{"formula": "monoclinic Al₃GaPSb₃", "sg": "No. 8", "xc": "rSCAN", "remark": "doubtful: it includes the strain energy of another functional's geometry", "ΔEf [eV/atom]": -0.34}
{"formula": "CsRbLi4AsP", "sg": "Pmm2", "xc": "PET-MAD-S 1.6+D3(BJ) (machine-learned potential)", "ΔEf [eV/atom]": -0.70}
{"formula": "cubic PdRuSc₂", "sg": "No. 225", "xc": "DFT-LDA", "remark": "doubtful: it includes the strain energy of another functional's geometry", "ΔEf [eV/atom]": -0.78}
{"formula": "orthorhombic Sn₂InCuBa", "sg": "No. 44", "xc": "DFT (PBEsol)", "ΔEf [eV/atom]": -0.44}
{"formula": "triclinic ordered CaAs₀.₅P₃.₅", "sg": "No. 1", "xc": "PET-OMAD-S (machine-learned potential)", "ΔEf [eV/atom]": -0.47}
{"formula": "HfAu3", "sg": "I4/mmm", "xc": "r2SCAN+SOC", "ΔEf [eV/atom]": -0.47}
{"formula": "rhombohedral KRbO", "sg": "No. 166", "xc": "AM05", "ΔEf [eV/atom]": -1.12}
{"formula": "Zr3MoW2Si3", "sg": "Amm2", "xc": "r2SCAN meta-GGA", "ΔEf [eV/atom]": -0.59}